DFT results

When gaseous Sn(tBu)(NMe2)3 (name: (tert-butyl)tris(dimethylamido)tin) is calculated with ωB97M-V//ωB97X-D3(BJ), the tin 5p content of the orbital containing the added electron in the relaxed negative ion is 32 %, the nitrogen 2p content of the orbital containing the added electron in the relaxed negative ion is 28 %, the tin 5s content of the orbital containing the added electron in the relaxed negative ion is 18 %, the carbon 2p content of the orbital containing the added electron in the relaxed negative ion is 7 %, the hydrogen 1s content of the orbital containing the added electron in the relaxed negative ion is 5 % and the proportion of the additional electron's orbital in the relaxed negative ion not described by the free atoms' occupied shells is 5 %. When gaseous SnMe3(NMe2) (name: (dimethylamido)trimethyltin) is calculated with ωB97M-V//ωB97X-D3(BJ) (remark: the ion is at best metastable), the tin 5p content of the orbital containing the added electron in the relaxed negative ion is 36 %, the tin 5s content of the orbital containing the added electron in the relaxed negative ion is 17 %, the nitrogen 2p content of the orbital containing the added electron in the relaxed negative ion is 15 %, the carbon 2p content of the orbital containing the added electron in the relaxed negative ion is 13 %, the hydrogen 1s content of the orbital containing the added electron in the relaxed negative ion is 6 % and the carbon 2s content of the orbital containing the added electron in the relaxed negative ion is 4 %. We ran ωB97M-V//ωB97X-D3(BJ) on gaseous SnMeCl2 (name: dichloro(methyl)tin) and found that its tin 5p content of the orbital containing the added electron in the relaxed negative ion is 34 %, its tin 5s content of the orbital containing the added electron in the relaxed negative ion is 25 %, its carbon 2p content of the orbital containing the added electron in the relaxed negative ion is 17 %, its chlorine 3p content of the orbital containing the added electron in the relaxed negative ion is 17 % and its root-mean-square radius of the excess electron's orbital at the optimized anion geometry is 2.1 angstrom. When gaseous SnMe(OMe)3 (name: trimethoxo(methyl)tin) is calculated with ωB97M-V//ωB97X-D3(BJ), the tin 5p content of the orbital containing the added electron in the relaxed negative ion is 33 %, the oxygen 2p content of the orbital containing the added electron in the relaxed negative ion is 27 %, the tin 5s content of the orbital containing the added electron in the relaxed negative ion is 24 %, the carbon 2p content of the orbital containing the added electron in the relaxed negative ion is 6 % and the root-mean-square radius of the excess electron's orbital at the optimized anion geometry is 2.0 angstrom. When gaseous SnH2(SiH3) (name: dihydrido(silyl)tin) is calculated with ωB97M-V//ωB97X-D3(BJ), the tin 5p content of the orbital containing the added electron in the relaxed negative ion is 62 %, the tin 5s content of the orbital containing the added electron in the relaxed negative ion is 20 %, the hydrogen 1s content of the orbital containing the added electron in the relaxed negative ion is 9 %, the silicon 3p content of the orbital containing the added electron in the relaxed negative ion is 7 % and the root-mean-square radius of the excess electron's orbital at the optimized anion geometry is 2.0 angstrom.